Simulation summary

InGaZnO₄ (amorphous, low density, 5.53 g/cm³), Ga atom (bonded to 5 O; 2.62 Å from the defect) at interstitial H (charge -1; as H on metal; nearest metals Ga at 1.6 Å, Zn at 2.0 Å, Ga at 2.6 Å, Zn at 3.1 Å and In at 3.2 Å) by HSE06 on r2SCAN geometries (remark: such values missed their lab check; a learned potential made the glass; usually not the lowest form at this charge) => NQCC C_Q for Ga-71 20.3 MHz